Simulation summary

The initial uptake of HfCl4 after the inhibitor butyl(dimethylamino)dimethylsilane (100 Pa; a full layer wherever it stays) on bare W(110) versus amorphous Si3N4 with 4.3 NH2 and 4.3 NH per nm² (precursor at 10 Pa) was studied in transition-state theory on optB88-vdW//r²SCAN+rVV10 (no better than guessing on published processes) (remark: r2SCAN+rVV10 missed its lab check on sticking probabilities; first steps on ideal surfaces, not a film's selectivity; one patch of a glass that a learned potential made; the limits are for a further step that takes 1 s or no time; the slab has a lower form; this approach missed its lab check on selectivity; uptake on Si3N4 may be too high; uptake on W(110) is rough), where its lower bound on log10(r_uptake on W(110) / r_uptake on Si₃N₄) at 150 °C equals -2.4, its lower bound on log10(r_uptake on W(110) / r_uptake on Si₃N₄) at 250 °C equals -5.3, its lower bound on log10(r_uptake on W(110) / r_uptake on Si₃N₄) at 350 °C equals -7.3, its upper bound for the uptake rate on W(110) relative to that on Si₃N₄, as log10, at 150 °C equals 0.0, its upper bound for the uptake rate on W(110) relative to that on Si₃N₄, as log10, at 250 °C equals 0.0 and its upper bound for the uptake rate on W(110) relative to that on Si₃N₄, as log10, at 350 °C equals -0.1.